Simulation summary

When Si dangling bond with two Si and one O back bonds near the Si(001)/Al<sub>2</sub>O<sub>3</sub> interface (0.6 Å into the Si from interface 1, the upper (001) face of Si against Al2O3, total charge 0, reaction: Si• + HF → Si-F + H) is calculated with RPBE (remark: one path at one site in one model; the released atom ends up bonded, not free; not checked against measurements), the reaction energy (final less initial state) is -0.18 eV. We ran a collision-limit estimate on ωB97M-V//PBE0-D3(BJ) on the gas-phase reaction Zr(iBu)Cl3 → ZrCl3 + iBu (remark: not checked against measurements) and found that its log10 of an upper bound on the high-pressure rate constant in s⁻¹ (200 °C) is -11.5, its log10 of an upper bound on the high-pressure rate constant in s⁻¹ (300 °C) is -6.0 and its log10 of an upper bound on the high-pressure rate constant in s⁻¹ (400 °C) is -2.2.